Calculated properties

Mg(ClO3)2·2H2O (P21/c) was studied in r2SCAN+rVV10, where its formation enthalpy equals -0.88 eV per atom.
Within DFT-r2SCAN, rhombohedral Al1 Zn4 (R-3m, No. 166) is found to have a formation enthalpy of 0.03 eV per atom.
tetragonal Ag1 In1 Se4 Sn1 (I-4, No. 82) was studied in r2SCAN+rVV10, where its formation enthalpy equals -0.47 eV per atom.
tetragonal Al2 Ge1 Se1 (I-42d, No. 122) was studied in HSE06+D3, where its formation enthalpy equals -0.37 eV per atom.
Within DFT-r2SCAN, tetragonal Pd3 V2 (I4/mmm, No. 139) is found to have a formation enthalpy of -0.26 eV per atom.
Within DFT-r2SCAN, alpha-PbO2-type GeO2 (Pbcn) is found to have a formation enthalpy of -1.78 eV per atom. In experiments on GeO2 (phase not stated), the formation enthalpy is -536.8 kJ/mol (298 K).
cubic La3 O6 Y1 (Ia-3, No. 206) was studied in r2SCAN+rVV10, where its formation enthalpy equals -3.75 eV per atom.
trigonal Hg4 S3 Se1 (P3121, No. 152) was studied in DFT-r2SCAN, where its formation enthalpy equals -0.24 eV per atom.
orthorhombic C2 In1 Li1 N4 (Pbcn, No. 60) was studied in DFT-HSE06, where its formation enthalpy equals -0.17 eV per atom.
one-dimensional long-period superstructure PdCu3 (P4/mmm, No. 123) was studied in DFT-r2SCAN, where its formation enthalpy equals -0.10 eV per atom.
C16 copper dialuminide was studied in revTPSS, where its formation enthalpy equals -0.16 eV per atom. Experiment gives it a formation enthalpy of -40.2 kJ/mol (θ).
Within DFT (LDA), C40 niobium disilicide is found to have a formation enthalpy of -0.64 eV per atom. In experiments on it, the formation enthalpy is -134.2 kJ/mol.